r2SCAN+rVV10 gives Mg2CdTeSe2 [P63mc] a cell volume per atom of 29 Å^3/atom.
a hydrogen-like model (on r2SCAN's band mass) predicts that Mg on Al's site in Na3Ca3AlP4 [P63mc] (remark: a hydrogen-like estimate) has an acceptor transition level relative to the valence band maximum of 0.04 eV and a depth of the defect's deepest level from the nearer band edge of 0.04 eV.
a hydrogen-like model (on r2SCAN's band mass) gives oxygen-site arsenic in Al$_2$CO (aluminum monoxycarbide) [#166] (remark: a hydrogen-like estimate) an acceptor transition level relative to the valence band maximum of 0.07 eV and a depth of the defect's deepest level from the nearer band edge of 0.07 eV.
r2SCAN+rVV10 gives LiMg$_8$Ge$_4$ [#221] a calculated E$_g$ of 0.0 eV.
HSE06 gives Ba3VO5 [I4/mcm] a calculated E$_g$ of 2.5 eV.
r2SCAN+U+rVV10 gives a (001) slab of CrOCl (chromium(III) oxychloride) [#59] an IP of 6.8 eV.
r2SCAN predicts that ScTi$_2$VC$_3$N [#38] has a theoretical density of 4.96 g/cc, a formation energy with respect to competing phases of 139 meV atom⁻¹, a crystal binding energy relative to isolated atoms of 6.76 eV per atom and a DOS at E$_F$ of 0.29 per eV per atom.
r2SCAN gives DyGa [#63] a theoretical density of 8.16 g/cc, a formation energy with respect to competing phases of -41 meV atom⁻¹ and a DOS at E$_F$ of 0.55 per eV per atom.